Computed values

* monoclinic lanthanum orthotantalate (LaTaO<sub>4</sub>) (P2/c): DFT (PBE) (remark: doubtful: the k-points may have missed a band edge, or a crossing of bands) electron effective mass m* 1.84 mₑ
* orthorhombic CdTe<sub>3</sub>Zn<sub>2</sub> (C222<sub>1</sub>), +2.25% biaxial strain in the (100) plane: DFT (r2SCAN) electron effective mass m* 0.10 mₑ
* trigonal Mo<sub>2</sub>S<sub>3</sub>Se (P3m1), +2.4% uniaxial strain along [1-100]: GFN1-xTB (tight binding) (remark: doubtful: it relaxed to a cell whose proportions differ from the given one's by over 8%) electron effective mass m* 0.81 mₑ
* monoclinic Al<sub>3</sub>GaMg<sub>2</sub>O<sub>8</sub> (C2/m), -1.6% biaxial strain in the (100) plane: DFT (LDA) electron effective mass m* 0.34 mₑ
* tetragonal La<sub>3</sub>N<sub>3</sub>O<sub>4</sub>Ti<sub>2</sub> (I-4m2): DFT (r2SCAN) electron effective mass m* 0.49 mₑ
* trigonal caesium antimony chloride (P321): BLYP electron effective mass m* 1.07 mₑ
* TiSi3O8 (P3m1), +3% biaxial strain in the (10-10) plane: DFT (PBEsol) (remark: doubtful) electron effective mass m* 5.12 mₑ
* tetragonal Ge<sub>5</sub>Si<sub>4</sub>Sn (I-4m2): GFN1-xTB (tight binding) (remark: doubtful: the gap is so narrow that the bands may be inverted) electron effective mass m* 0.24 mₑ
* monoclinic potassium orthotungstate (K<sub>2</sub>WO<sub>4</sub>) (C2/m), at 9 GPa: DFT (PBE) electron effective mass m* 4.36 mₑ
* orthorhombic scandium orthotantalate (ScTaO<sub>4</sub>) (Cmc2<sub>1</sub>): DFT (PBE) (remark: doubtful) electron effective mass m* 2.13 mₑ
* orthorhombic Mo<sub>3</sub>S<sub>6</sub>Se<sub>2</sub>W (Pmm2): r²SCAN+D3(BJ) electron effective mass m* 0.56 mₑ
* Cl<sub>2</sub>HfP<sub>2</sub>Zr, freestanding sheet: DFT (PBE) (remark: doubtful) electron effective mass m* 2.60 mₑ
* GaAl3N4 (Cm): DFT (LDA) electron effective mass m* 0.28 mₑ
* orthorhombic HfLaNO<sub>2</sub> (Pmma), at 12 GPa: revTPSS electron effective mass m* 0.47 mₑ
* monoclinic HgS<sub>4</sub>Se<sub>2</sub>Zn<sub>5</sub> (Cm), +1.5% biaxial strain in the (001) plane: PBE+D3 electron effective mass m* 0.13 mₑ
* YTaBr$_{7}$Cl (P1, #1), -1.2% biaxial strain in the (100) plane: PBE+D3(BJ) (remark: doubtful) electron effective mass m* 1.92 mₑ